First-principles data

r²SCAN+rVV10 gives the reaction AsHC(CH3)3* → AsH2* + CH2C(CH3)2(g) (β-hydride elimination; the group's β H atom goes to the As atom that bore the alkyl) at the two atoms of one dimer (Si-AsHC(CH3)3 and Si-H) on hydrogen-passivated (2×1) reconstruction of the silicon (001) surface, outside the reaction site (surface supercell of 2.36 nm²) a new H-As bond length in the product of 1.52 angstrom.